Relaxed structures from a DFT study of the gas-phase oxidative addition Pt(CH3)2(cod) + PH3 → PtH(CH3)2(PH2)(cod); cod: 1,5-cyclooctadiene

They can include metastable forms and fragments. Learned potentials proposed many of the starting structures.

A free molecule (10 C, 21 H, 1 P and 1 Pt atoms, singlet), relaxed in ωB97X-D3(BJ):
33
pbc="F F F"
Pt 0.827 0.023 -0.457
C -0.031 -1.137 -2.072
H 0.778 -1.584 -2.669
H -0.606 -0.485 -2.749
H -0.69 -1.959 -1.755
C 1.538 1.27 -1.941
H 1.471 0.78 -2.922
H 2.58 1.565 -1.765
H 0.919 2.182 -1.959
C -0.345 -1.503 0.843
H -0.008 -2.454 0.426
C 0.536 -0.842 1.673
H 1.496 -1.329 1.867
C 0.191 0.306 2.597
H -0.256 -0.099 3.524
H 1.135 0.787 2.89
C -0.743 1.368 1.989
H -1.796 1.101 2.165
H -0.584 2.319 2.52
C -0.552 1.616 0.5
H -0.066 2.552 0.218
C -1.268 0.951 -0.48
H -1.317 1.413 -1.47
C -2.282 -0.143 -0.222
H -2.497 -0.625 -1.185
H -3.232 0.316 0.109
C -1.841 -1.217 0.793
H -2.176 -0.948 1.807
H -2.361 -2.157 0.553
H 1.792 0.892 0.498
P 2.709 -1.314 -0.736
H 3.772 -0.416 -0.454
H 2.907 -1.228 -2.136

A free molecule (10 C, 21 H, 1 P and 1 Pt atoms, singlet), relaxed in ωB97X-D3(BJ):
33
pbc="F F F"
Pt 0.767 -0.085 -0.459
C 1.891 -1.627 -1.27
H 2.506 -1.269 -2.107
H 1.216 -2.41 -1.652
H 2.555 -2.072 -0.516
C 2.108 1.239 -1.313
H 2.067 1.183 -2.408
H 3.135 1.03 -0.985
H 1.848 2.265 -1.006
C -1.055 -1.392 0.154
H -1.071 -2.154 -0.628
C -0.088 -1.505 1.133
H 0.585 -2.365 1.077
C -0.089 -0.765 2.455
H -0.777 -1.275 3.154
H 0.918 -0.858 2.885
C -0.455 0.728 2.356
H -1.542 0.864 2.46
H -0.006 1.256 3.21
C -0.003 1.419 1.076
H 0.823 2.128 1.171
C -0.8 1.522 -0.054
H -0.563 2.315 -0.769
C -2.183 0.917 -0.19
H -2.464 0.962 -1.252
H -2.909 1.556 0.345
C -2.311 -0.542 0.295
H -2.634 -0.571 1.347
H -3.113 -1.026 -0.28
H 1.86 -0.108 0.714
P -0.423 -0.176 -2.592
H 0.701 -0.39 -3.43
H -0.494 1.207 -2.92
